Computed values

1. In-Ga-Zn oxide (amorphous, 5:1:6 metal atomic ratio), O atom (bonded to 1 In and 3 Zn at 1.90 to 2.38 Å), quenched sample no. 7, free of defects: r²SCAN with semicore states (remark: such values missed their lab check; a learned potential made the glass) quadrupole coupling C_Q of ¹⁷O -2.65 MHz
2. amorphous Ga-Zn oxide (Ga:Zn = 5:1), O atom (bonded to 3 Ga; 3.64 Å from the defect) at interstitial H (charge -1; as a hydroxyl; nearest metals Ga at 2.4 Å, Ga at 2.5 Å, Ga at 2.6 Å, Ga at 3.1 Å and Ga at 3.2 Å): HSE06 on r²SCAN geometries (remark: such values missed their lab check; a learned potential made the glass; metals trap two of the electrons; includes a lasting rearrangement of the glass) quadrupole coupling C_Q of ¹⁷O 7.21 MHz
3. amorphous In-Zn-O with In:Zn = 1:1, O atom (bonded to 3 In and 1 Zn at 2.00 to 2.64 Å), quenched sample no. 6, free of defects: LAK on r²SCAN geometries (remark: such values missed their lab check; a learned potential made the glass) quadrupole coupling C_Q of ¹⁷O 1.40 MHz
4. amorphous Ga-Zn oxide (Ga:Zn = 2:1), O atom (bonded to 2 Ga and 1 Zn; 2.95 Å from the defect) at interstitial H (charge -1; as H on metal; nearest metals Ga at 1.5 Å, Ga at 2.6 Å, Ga at 2.8 Å, Ga at 3.1 Å and Zn at 3.1 Å): r2SCAN meta-GGA (remark: such values missed their lab check; a learned potential made the glass; usually not the lowest form at this charge; includes a lasting rearrangement of the glass) quadrupole coupling C_Q of ¹⁷O 5.57 MHz, field-gradient asymmetry η 0.31
5. amorphous In-Ga-O with In:Ga = 1:2, O atom (bonded to 1 In and 2 Ga; 3.50 Å from the defect) at an O vacancy holding one H (charge -1; as H on metal; the missing O was bonded to 2 In and 1 Ga; nearest metals In at 1.6 Å, Ga at 1.8 Å, In at 2.5 Å, Ga at 3.1 Å and Ga at 3.3 Å): HSE06 on r²SCAN geometries (remark: such values missed their lab check; a learned potential made the glass; metals trap two of the electrons, and in HSE06 such forms are almost never as stable as charge +1) quadrupole coupling C_Q of ¹⁷O 4.95 MHz
6. amorphous In-Ga-O with In:Ga = 1:1, O atom (bonded to 1 In and 2 Ga; 3.25 Å from the defect) at an O vacancy holding one H (charge +1; as H on metal; the missing O was bonded to 2 In and 1 Ga; nearest metals Ga at 1.7 Å, In at 2.2 Å, In at 2.3 Å, In at 3.6 Å and In at 3.7 Å): r2SCAN meta-GGA (remark: such values missed their lab check; a learned potential made the glass) quadrupole coupling C_Q of ¹⁷O 5.03 MHz, field-gradient asymmetry η 0.46
7. In-Ga-Zn oxide (amorphous, 1:1:2 metal atomic ratio), O atom (bonded to 1 In, 1 Ga and 1 Zn at 1.82 to 2.12 Å), quenched sample no. 8, free of defects: r²SCAN with semicore states (remark: such values missed their lab check; a learned potential made the glass) quadrupole coupling C_Q of ¹⁷O 5.37 MHz
8. amorphous In-Zn oxide (In:Zn = 2:1), O atom (bonded to 3 In and 1 Zn; 3.66 Å from the defect) at an O vacancy (charge 0; the missing O was bonded to 3 In; nearest metals In at 1.6 Å, In at 2.0 Å, In at 2.1 Å, Zn at 3.6 Å and Zn at 3.6 Å): r2SCAN meta-GGA (remark: such values missed their lab check; a learned potential made the glass) quadrupole coupling C_Q of ¹⁷O 2.17 MHz, field-gradient asymmetry η 0.57
9. amorphous Ga-Zn-O with Ga:Zn = 1:2, O atom (bonded to 4 Zn; 3.39 Å from the defect) at an O vacancy holding one H (charge -1; as H on metal; the missing O was bonded to 4 Zn; nearest metals Zn at 1.7 Å, Zn at 2.0 Å, Zn at 2.3 Å, Zn at 2.7 Å and Zn at 3.3 Å): LAK on r²SCAN geometries (remark: such values missed their lab check; a learned potential made the glass; it may ionize in a larger cell; metals trap two of the electrons, and in HSE06 such forms are almost never as stable as charge +1; includes a lasting rearrangement of the glass) quadrupole coupling C_Q of ¹⁷O -2.44 MHz
10. In-Ga-Zn oxide (amorphous, 1:4:1 metal atomic ratio), O atom (bonded to 3 Ga; 3.91 Å from the defect) at interstitial H (charge +1; as a hydroxyl; nearest metals Zn at 2.4 Å, Ga at 2.5 Å, Ga at 2.5 Å, In at 2.7 Å and In at 2.8 Å): HSE06 on r²SCAN geometries (remark: such values missed their lab check; a learned potential made the glass; the sign means little, as η is near 1) quadrupole coupling C_Q of ¹⁷O 3.13 MHz
11. amorphous In-Ga oxide (In:Ga = 1:5), O atom (bonded to 1 In and 2 Ga; 3.56 Å from the defect) at an O vacancy (charge +2; the missing O was bonded to 3 Ga; nearest metals Ga at 2.1 Å, Ga at 2.4 Å, Ga at 3.0 Å, Ga at 3.1 Å and Ga at 3.6 Å): HSE06 on r²SCAN geometries (remark: such values missed their lab check; a learned potential made the glass; includes a lasting rearrangement of the glass; the sign means little, as η is near 1) quadrupole coupling C_Q of ¹⁷O -4.84 MHz
12. amorphous In-Ga-O with In:Ga = 2:1, O atom (of a hydroxyl; neighbours In at 2.22 Å (which has 6 O), In at 2.24 Å (5 O), In at 2.41 Å (4 O); H at 0.989 Å; 0.99 Å from the defect) at interstitial H (charge -1; as a hydroxyl; nearest metals Ga at 2.4 Å, In at 2.5 Å, In at 2.6 Å, In at 2.6 Å and In at 2.9 Å): r2SCAN meta-GGA (remark: such values missed their lab check; a learned potential made the glass; it may ionize in a larger cell; metals trap two of the electrons, and in HSE06 such forms are almost never as stable as charge +1) quadrupole coupling C_Q of ¹⁷O -4.42 MHz, field-gradient asymmetry η 0.10
13. In-Ga-Zn oxide (amorphous, 2:1:3 metal atomic ratio), O atom (bonded to 3 In and 1 Zn; 1.61 Å from the defect) at interstitial H (charge -1; as a hydroxyl; nearest metals In at 2.3 Å, In at 2.5 Å, Zn at 2.5 Å, Zn at 2.6 Å and Zn at 2.7 Å): HSE06 on r²SCAN geometries (remark: such values missed their lab check; a learned potential made the glass; metals trap two of the electrons, and in HSE06 such forms are almost never as stable as charge +1; the sign means little, as η is near 1) quadrupole coupling C_Q of ¹⁷O 2.85 MHz
14. amorphous form of In<sub>2</sub>O<sub>3</sub>, O atom (bonded to 4 In; 3.08 Å from the defect) at an O vacancy (charge 0; the missing O was bonded to 4 In; nearest metals In at 2.0 Å, In at 2.1 Å, In at 2.3 Å, In at 2.8 Å and In at 3.4 Å): LAK on r²SCAN geometries (remark: such values missed their lab check; a learned potential made the glass; the structure isn't a minimum in HSE06; it may ionize in a larger cell) quadrupole coupling C_Q of ¹⁷O -1.35 MHz
15. In-Ga-Zn oxide (amorphous, 1:2:1 metal atomic ratio), O atom (bonded to 2 Ga and 1 Zn; 3.68 Å from the defect) at an O vacancy (charge +2; the missing O was bonded to 1 In and 2 Ga; nearest metals Ga at 2.1 Å, Ga at 2.3 Å, In at 3.2 Å, In at 3.4 Å and Ga at 3.5 Å): HSE06 on r²SCAN geometries (remark: such values missed their lab check; a learned potential made the glass; the structure isn't a minimum in HSE06; includes a lasting rearrangement of the glass) quadrupole coupling C_Q of ¹⁷O 4.19 MHz
16. amorphous In-Ga-Zn oxide (In:Ga:Zn = 3:2:1), O atom (neighbours Zn at 2.09 Å (which has 3 O), In at 2.11 Å (5 O), In at 2.11 Å (5 O), In at 2.33 Å (6 O); 2.56 Å from the defect) at interstitial H (charge -1; as H on metal; nearest metals Zn at 1.6 Å, In at 1.9 Å, In at 2.8 Å, Ga at 3.1 Å and In at 3.4 Å): HSE06 on r²SCAN geometries (remark: such values missed their lab check; a learned potential made the glass; usually not the lowest form at this charge; includes a lasting rearrangement of the glass; the sign means little, as η is near 1) quadrupole coupling C_Q of ¹⁷O -1.82 MHz, field-gradient asymmetry η 0.96